Within r2SCAN+U, Ti4V2O9 (Cc) is found to have a pressure coefficient dω/dp of the highest optical phonon of 2.4 cm-1/GPa, a −d ln ω_max/d ln V of 0.70, a lowest mode Grüneisen parameter γi, excluding modes below 50 cm-1 of -0.1 and a B0 of 197 GPa.

Within r²SCAN, CaC2-type BaO2 is found to have a pressure coefficient dω/dp of the highest optical phonon of 4.7 cm-1/GPa, a −d ln ω_max/d ln V of 0.40, a lowest mode Grüneisen parameter γi, excluding modes below 50 cm-1 of 0.4 and a B0 of 77 GPa. In the lab, BaO2 (I4/mmm) shows a bulk modulus of 105 GPa.

Within r²SCAN, Mg2N8Si5 (Cc) is found to have a pressure coefficient dω/dp of the highest optical phonon of 7.0 cm-1/GPa, a −d ln ω_max/d ln V of 1.08, a lowest mode Grüneisen parameter γi, excluding modes below 50 cm-1 of -4.2 and a B0 of 165 GPa.

Ge2Pd2Tb (I4/mmm) was studied in r²SCAN, where its pressure coefficient dω/dp of the highest optical phonon equals 4.7 cm-1/GPa, its −d ln ω_max/d ln V equals 2.17, its lowest mode Grüneisen parameter γi, excluding modes below 50 cm-1 equals 1.81 and its B0 equals 123 GPa.

orthorhombic BaNi2P4 was studied in r²SCAN, where its pressure coefficient dω/dp of the highest optical phonon equals 8.1 cm-1/GPa, its −d ln ω_max/d ln V equals 1.89, its lowest mode Grüneisen parameter γi, excluding modes below 50 cm-1 equals -0.43 and its B0 equals 107 GPa.

Zr3Cu4Si2 (P-62m) was studied in r²SCAN, where its pressure coefficient dω/dp of the highest optical phonon equals 3.9 cm-1/GPa, its −d ln ω_max/d ln V equals 1.55, its lowest mode Grüneisen parameter γi, excluding modes below 50 cm-1 equals 1.48 and its B0 equals 150 GPa.

Within r2SCAN+rVV10, F2O6P2Sn (P-3) is found to have a pressure coefficient dω/dp of the highest optical phonon of 3.2 cm-1/GPa, a −d ln ω_max/d ln V of 0.08, a lowest mode Grüneisen parameter γi, excluding modes below 50 cm-1 of 0.03 and a B0 of 27 GPa.

Within r²SCAN, RhSi (P2_1/c) is found to have a pressure coefficient dω/dp of the highest optical phonon of 3.0 cm-1/GPa, a −d ln ω_max/d ln V of 1.27, a lowest mode Grüneisen parameter γi, excluding modes below 50 cm-1 of -0.3 and a B0 of 174 GPa.

BaMo2O14P4 (C2/c) was studied in r2SCAN+U, where its pressure coefficient dω/dp of the highest optical phonon equals 3.5 cm-1/GPa, its −d ln ω_max/d ln V equals 0.17 and its B0 equals 59 GPa.

NiAs-type ScTe was studied in r2SCAN+rVV10, where its pressure coefficient dω/dp of the highest optical phonon equals 7.3 cm-1/GPa, its −d ln ω_max/d ln V equals 2.26, its lowest mode Grüneisen parameter γi, excluding modes below 50 cm-1 equals 1.4 and its B0 equals 68 GPa.

CoF12O4S2Sb2 (P-1) was studied in r2SCAN+U+rVV10, where its pressure coefficient dω/dp of the highest optical phonon equals -1.2 cm-1/GPa, its −d ln ω_max/d ln V equals -0.02, its lowest mode Grüneisen parameter γi, excluding modes below 50 cm-1 equals -0.07 and its B0 equals 16 GPa.

Within r²SCAN, Si2ON2 (Cmc21) is found to have a pressure coefficient dω/dp of the highest optical phonon of 3.7 cm-1/GPa, a −d ln ω_max/d ln V of 0.46 and a B0 of 135 GPa.

Within r²SCAN, PVZr (Pnma) is found to have a pressure coefficient dω/dp of the highest optical phonon of 3.5 cm-1/GPa, a −d ln ω_max/d ln V of 1.66, a lowest mode Grüneisen parameter γi, excluding modes below 50 cm-1 of 1.08 and a B0 of 185 GPa.

ErO4Ta (P2/c) was studied in r²SCAN, where its pressure coefficient dω/dp of the highest optical phonon equals 3.0 cm-1/GPa, its −d ln ω_max/d ln V equals 0.58, its lowest mode Grüneisen parameter γi, excluding modes below 50 cm-1 equals -1.43 and its B0 equals 155 GPa.

ordered InSe0.75S0.25 (P6_3mc) was studied in r2SCAN+rVV10, where its pressure coefficient dω/dp of the highest optical phonon equals 5.9 cm-1/GPa, its −d ln ω_max/d ln V equals 0.57, its lowest mode Grüneisen parameter γi, excluding modes below 50 cm-1 equals 0.37 and its B0 equals 26 GPa.

Within r²SCAN, alpha-BaCu2Se2 is found to have a pressure coefficient dω/dp of the highest optical phonon of 5.7 cm-1/GPa, a −d ln ω_max/d ln V of 1.83, a lowest mode Grüneisen parameter γi, excluding modes below 50 cm-1 of 1.4 and a B0 of 63 GPa.

barium tetragermanate-type BaO9Si4 (P321) was studied in r²SCAN, where its pressure coefficient dω/dp of the highest optical phonon equals 3.7 cm-1/GPa, its −d ln ω_max/d ln V equals 0.42, its lowest mode Grüneisen parameter γi, excluding modes below 50 cm-1 equals -1.4 and its B0 equals 121 GPa.

Within r2SCAN+rVV10, Cl6Cs2NaSm (Fm-3m) is found to have a pressure coefficient dω/dp of the highest optical phonon of 14.1 cm-1/GPa, a −d ln ω_max/d ln V of 1.15, a lowest mode Grüneisen parameter γi, excluding modes below 50 cm-1 of -0.1 and a B0 of 24 GPa.

Within r²SCAN, OPYZn (R-3m) is found to have a pressure coefficient dω/dp of the highest optical phonon of 2.5 cm-1/GPa, a −d ln ω_max/d ln V of 0.58, a lowest mode Grüneisen parameter γi, excluding modes below 50 cm-1 of 0.58 and a B0 of 108 GPa.

Within r2SCAN+rVV10, ScSiTe3 (P-31m) is found to have a pressure coefficient dω/dp of the highest optical phonon of 4.5 cm-1/GPa, a −d ln ω_max/d ln V of 0.19, a lowest mode Grüneisen parameter γi, excluding modes below 50 cm-1 of -0.1 and a B0 of 23 GPa.

GeO6Se2 (P2_1/c) was studied in r²SCAN, where its pressure coefficient dω/dp of the highest optical phonon equals -1.3 cm-1/GPa, its −d ln ω_max/d ln V equals -0.06, its lowest mode Grüneisen parameter γi, excluding modes below 50 cm-1 equals -0.4 and its B0 equals 39 GPa.

CoCrPt2 (P4/mmm) was studied in r²SCAN, where its pressure coefficient dω/dp of the highest optical phonon equals 2.5 cm-1/GPa, its −d ln ω_max/d ln V equals 1.93, its lowest mode Grüneisen parameter γi, excluding modes below 50 cm-1 equals 1.9 and its B0 equals 195 GPa.

AlLa3S7V (P6_3) was studied in r²SCAN, where its pressure coefficient dω/dp of the highest optical phonon equals 8.7 cm-1/GPa, its −d ln ω_max/d ln V equals 1.07, its lowest mode Grüneisen parameter γi, excluding modes below 50 cm-1 equals -0.1 and its B0 equals 58 GPa.

Within r²SCAN, GaGd3O6 (Cmc2_1) is found to have a pressure coefficient dω/dp of the highest optical phonon of 3.5 cm-1/GPa, a −d ln ω_max/d ln V of 0.77, a lowest mode Grüneisen parameter γi, excluding modes below 50 cm-1 of 0.3 and a B0 of 144 GPa.